Computed values

HSE06 gives Al₅Sb₃Te₃ [#25] a calculated band gap of 1.5 eV. Boltzmann equation in r2SCAN, with Pr's mass set to 87.6 predicts that ScPrO₃ [#62] (temperature: 300, mass of: Pr, mass: 87.6) has a mean lattice thermal conductivity at 300 K by the Boltzmann equation in r2SCAN, with one element's mass changed of 5.59 W/(m K), a lattice thermal conductivity in its best direction at 300 K by the Boltzmann equation in r2SCAN, with one element's mass changed of 5.81 W/(m K), a lattice thermal conductivity in its worst direction at 300 K by the Boltzmann equation in r2SCAN, with one element's mass changed of 5.15 W/(m K), a ratio of the best direction's lattice thermal conductivity to the worst's at 300 K by the Boltzmann equation in r2SCAN, with one element's mass changed of 1.13, a mean lattice thermal conductivity with one isotope of each element at 300 K by the Boltzmann equation in r2SCAN, with one element's mass changed of 5.59 W/(m K) and a mean width of the phonons, as a share of their frequency, at 300 K by the Boltzmann equation in r2SCAN, with one element's mass changed of 2.11 %.